First-principles data

formula, space group, system, theory, remark, formation energy with Fermi level in mid gap [eV]
hexagonal Sc₂O₂S (scandium oxysulfide), No. 194, "F_S, in the growth that favours it most", r²SCAN with HSE06 band edges, further charges may be stable, 0.06
WMoSe4, P-6m2, "N on Se's site, site 2h at 1/3 2/3 0.13, in the growth that favours it most", r²SCAN+rVV10 with HSE06 band edges, -, 1.13
tetragonal perovskite BTO, -, "Hᵢ, in the growth that favours it most", r²SCAN with HSE06 band edges, "By its imaginary polar vibration the perfect crystal would distort at 0 K, and these numbers are for the undistorted form", 0.38
double perovskite barium indium niobate, -, "K_Ba, in the growth that favours it most", r²SCAN with HSE06 band edges, -, -0.46
hexagonal BaTe (barium telluride), No. 194, "N_Te, in the growth that favours it most", r²SCAN+rVV10 with HSE06 band edges, further charges may be stable, 2.36
monoclinic Mg₂Si₂AsP₃, No. 5, "C_As, in the growth that favours it most", r²SCAN with HSE06 band edges, further charges may be stable, 2.39
orthorhombic ordered BaSe₀.₂₅S₀.₇₅, No. 65, "Cl_S, site 4e at 0.25 0.25 0, in the growth that favours it most", r²SCAN+rVV10 with HSE06 band edges, further charges may be stable, -1.26
2H-cuprous aluminate, -, "Cuᵢ, in the growth that favours it most", r²SCAN with HSE06 band edges, -, 3.68